rev-vdW-DF2 run on Al6Se5S in Cm (remark: doubtful) finished: electron band mass = 0.43 m₀
AM05 run on Al3AsSb2 in P-4m2 finished: electron band mass = 0.12 m₀
rVV10 run on Ge3HfTi2O9 in P4mm finished: electron band mass = 0.43 m₀
PBE run on Ti2CaBaO6 in Amm2, +1% biaxial strain in the (001) plane finished: electron band mass = 0.83 m₀
GLLB-SC run on β-cristobalite SiO2 in Fd-3m finished: electron band mass = 0.63 m₀ [experiment: SiO2 (amorphous): electron mass 0.5 m_e (film, tunnelling effective mass, thermally grown thin oxide, Fowler-Nordheim tunnelling)]
PBEsol run on zinc blende GeC in F-43m, +3% biaxial strain in the (001) plane, other dimensions held finished: electron band mass = 0.33 m₀
optB86b-vdW run on CsO in Immm, on the lattice of RbO finished: electron band mass = 0.53 m₀
PBE run on InSc3N4 in C2/m, -2% biaxial strain in the (001) plane finished: electron band mass = 0.43 m₀
GLLB-SC run on GeSiO4 in Fmmm, at 12 GPa finished: electron band mass = 0.64 m₀
PBEsol run on antifluorite Rb2Te finished: electron band mass = 0.29 m₀
PBE run on PdCaBr6 in R-3 (remark: doubtful) finished: electron band mass = 2.52 m₀
LDA run on rock-salt SrS in Fm-3m, at 6 GPa finished: electron band mass = 0.38 m₀
PBE+D3(BJ) run on InB5N6 in R32 finished: electron band mass = 1.00 m₀
SCAN run on ZrAl2CaO6 in P4/mmm finished: electron band mass = 0.63 m₀
PBEsol run on SnSiO4 in P6_3 finished: electron band mass = 0.58 m₀
PBEsol run on CaAl2HfO6 in R32 finished: electron band mass = 0.72 m₀
PBEsol run on TlPbBr3 in Pm-3m, on the lattice of KPbBr3 (remark: doubtful) finished: electron band mass = 0.19 m₀
vdW-DF-C09 run on MoSeTe in Pm (remark: doubtful) finished: electron band mass = 0.64 m₀
GFN1-xTB (tight binding) run on hexagonal BN, -1% uniaxial strain along [11-20] finished: electron band mass = 0.71 m₀
PBE run on GaCu2ScO4 in P-3m1, at 12 GPa finished: electron band mass = 0.48 m₀
WC run on Al3InO6 in R3 finished: electron band mass = 0.36 m₀
GFN1-xTB (tight binding) run on 3R-WS2 in R3m (remark: doubtful) finished: electron band mass = 0.88 m₀
PBE run on Li2TiMoO6 in R3, -3% biaxial strain in the (11-20) plane (remark: doubtful) finished: electron band mass = 1.48 m₀
r2SCAN run on SnSi5Ge6 in Pm, +1.6% uniaxial strain along [100] (remark: doubtful: the k-points may have missed a band edge, or a crossing of bands) finished: electron band mass = 0.36 m₀